Simulation summary

a-In-Zn-O (cation ratio In:Zn = 1:3), Zn atom (bonded to 3 O; to 4 O without the defect; 2.20 Å from the defect) at an O vacancy with one H 2.2 Å away (charge -1; as H on metal; the missing O was bonded to 1 In and 3 Zn; the metals nearest to the vacant site are Zn at 1.6 Å, In at 1.9 Å, Zn at 2.1 Å, Zn at 2.2 Å and Zn at 3.2 Å) by LAK on r²SCAN geometries (remark: such values missed their lab check; a learned potential made the glass; the structure isn't a minimum in HSE06; it may ionize in a larger cell; metals trap two of the electrons, and in HSE06 such forms are almost never as stable as charge +1) → C_Q(⁶⁷Zn) 44.8 MHz
non-crystalline In–Ga–Zn oxide with [In]:[Ga]:[Zn] = 2:3:1, Zn atom (bonded to 4 O; 3.82 Å from the defect) at an O vacancy (charge 0; the missing O was bonded to 2 Ga and 1 Zn; nearest metals Ga at 1.6 Å, Ga at 1.7 Å, Zn at 2.7 Å, Ga at 3.4 Å and Zn at 3.5 Å) by r²SCAN (remark: such values missed their lab check; a learned potential made the glass) → C_Q(⁶⁷Zn) 34.2 MHz, EFG asymmetry parameter η 0.57
non-crystalline In–Ga–Zn oxide with [In]:[Ga]:[Zn] = 3:2:1, Zn atom (bonded to 4 O at 1.94 to 2.24 Å), melt-quench model no. 4, without defects by LAK on r²SCAN geometries (remark: such values missed their lab check; a learned potential made the glass) → C_Q(⁶⁷Zn) 18.2 MHz
amorphous In-Ga-Zn oxide (In:Ga:Zn = 3:1:1), Zn atom (bonded to 3 O at 1.89 to 1.96 Å), defect-free, quenched sample 8 by r²SCAN with semicore states (remark: such values missed their lab check; a learned potential made the glass) → C_Q(⁶⁷Zn) 51.2 MHz
non-crystalline In–Ga–Zn oxide with [In]:[Ga]:[Zn] = 1:3:6, Zn atom (neighbours O at 1.93, 1.99 and 2.00 Å; H at 1.65 Å; nearest metal Zn at 2.84 Å; 1.65 Å from the defect) at an O vacancy holding one H (charge -1; as H on metal; the missing O was bonded to 1 In, 1 Ga and 2 Zn; nearest metals Zn at 1.9 Å, Zn at 2.0 Å, Ga at 2.0 Å, In at 2.2 Å and Zn at 2.8 Å) by HSE06 on r²SCAN geometries (remark: such values missed their lab check; a learned potential made the glass; it may ionize in a larger cell; metals trap two of the electrons, and in HSE06 such forms are almost never as stable as charge +1) → C_Q(⁶⁷Zn) 17.8 MHz, EFG asymmetry parameter η 0.37
amorphous In-Ga-Zn oxide (In:Ga:Zn = 1:2:1), Zn atom (bonded to 5 O; to 4 O without the defect; 3.43 Å from the defect) at interstitial H (charge +1; as a hydroxyl; nearest metals Ga at 2.4 Å, Ga at 2.8 Å, Ga at 2.8 Å, Zn at 2.8 Å and Ga at 2.9 Å) by r²SCAN (remark: such values missed their lab check; a learned potential made the glass; includes a lasting rearrangement of the glass) → C_Q(⁶⁷Zn) 26.8 MHz, EFG asymmetry parameter η 0.31
non-crystalline In–Ga–Zn oxide with [In]:[Ga]:[Zn] = 2:1:3, Zn atom (bonded to 5 O; 3.26 Å from the defect) at an O vacancy (charge 0; the missing O was bonded to 2 In and 1 Zn; nearest metals Zn at 1.3 Å, In at 2.1 Å, In at 2.2 Å, Ga at 2.9 Å and Ga at 3.0 Å) by HSE06 on r²SCAN geometries (remark: such values missed their lab check; a learned potential made the glass) → C_Q(⁶⁷Zn) 28.4 MHz
a-In-Zn-O (cation ratio In:Zn = 2:1), Zn atom (bonded to 4 O at 1.90 to 2.05 Å), melt-quench model no. 7, without defects by r²SCAN with semicore states (remark: such values missed their lab check; a learned potential made the glass) → C_Q(⁶⁷Zn) 35.8 MHz
non-crystalline In–Ga–Zn oxide with [In]:[Ga]:[Zn] = 5:1:3, Zn atom (bonded to 4 O and 1 H; to 4 O without the defect; 1.73 Å from the defect) at an O vacancy holding one H (charge -1; as H on metal; the missing O was bonded to 2 In and 2 Zn; nearest metals In at 1.6 Å, In at 2.0 Å, Zn at 2.1 Å, Zn at 3.2 Å and Zn at 3.5 Å) by HSE06 on r²SCAN geometries (remark: such values missed their lab check; a learned potential made the glass; metals trap two of the electrons, and in HSE06 such forms are almost never as stable as charge +1) → C_Q(⁶⁷Zn) 21.8 MHz
a-Ga-Zn-O (cation ratio Ga:Zn = 5:1), Zn atom (neighbours O at 1.88, 1.91 and 2.03 Å; nearest metal Ga at 3.14 Å; 2.59 Å from the defect) at an O vacancy (charge +2; the missing O was bonded to 2 Ga and 1 Zn; nearest metals Ga at 2.1 Å, Ga at 2.5 Å, Zn at 2.6 Å, Ga at 2.9 Å and Ga at 3.3 Å) by HSE06 on r²SCAN geometries (remark: such values missed their lab check; a learned potential made the glass; includes a lasting rearrangement of the glass) → C_Q(⁶⁷Zn) 42.9 MHz, EFG asymmetry parameter η 0.73
amorphous In-Zn oxide (In:Zn = 1:5), Zn atom (bonded to 4 O at 1.98 to 2.13 Å), defect-free, quenched sample 5 by r²SCAN with semicore states (remark: such values missed their lab check; a learned potential made the glass) → C_Q(⁶⁷Zn) 12.5 MHz
non-crystalline In–Ga–Zn oxide with [In]:[Ga]:[Zn] = 5:1:6, Zn atom (bonded to 4 O at 1.92 to 2.01 Å), melt-quench model no. 6, without defects by r²SCAN with semicore states (remark: such values missed their lab check; a learned potential made the glass) → C_Q(⁶⁷Zn) 31.5 MHz
amorphous In-Zn oxide (In:Zn = 1:2), Zn atom (bonded to 4 O at 1.94 to 1.97 Å), defect-free, quenched sample 3 by r²SCAN with semicore states (remark: such values missed their lab check; a learned potential made the glass) → C_Q(⁶⁷Zn) 9.7 MHz
a-In-Zn-O (cation ratio In:Zn = 5:1), Zn atom (bonded to 5 O; 2.51 Å from the defect) at interstitial H (charge +1; as a hydroxyl; nearest metals Zn at 2.5 Å, Zn at 2.5 Å, In at 2.7 Å, In at 2.7 Å and In at 2.8 Å) by r²SCAN (remark: such values missed their lab check; a learned potential made the glass) → C_Q(⁶⁷Zn) -16.9 MHz, EFG asymmetry parameter η 0.57
amorphous In-Zn oxide (In:Zn = 1:1), Zn atom (bonded to 4 O; 2.60 Å from the defect) at interstitial H (charge -1; as a hydroxyl; nearest metals Zn at 2.6 Å, Zn at 2.6 Å, In at 2.7 Å, In at 2.7 Å and Zn at 3.0 Å) by HSE06 on r²SCAN geometries (remark: such values missed their lab check; a learned potential made the glass; it may ionize in a larger cell; metals trap two of the electrons, and in HSE06 such forms are almost never as stable as charge +1; includes a lasting rearrangement of the glass) → C_Q(⁶⁷Zn) 20.0 MHz
a-Ga-Zn-O (cation ratio Ga:Zn = 1:5), Zn atom (bonded to 4 O; to 5 O without the defect; 2.36 Å from the defect) at an O vacancy (charge 0; the missing O was bonded to 4 Zn; nearest metals Zn at 1.5 Å, Zn at 1.7 Å, Zn at 2.4 Å, Zn at 2.9 Å and Zn at 3.0 Å) by HSE06 on r²SCAN geometries (remark: such values missed their lab check; a learned potential made the glass; includes a lasting rearrangement of the glass) → C_Q(⁶⁷Zn) -24.2 MHz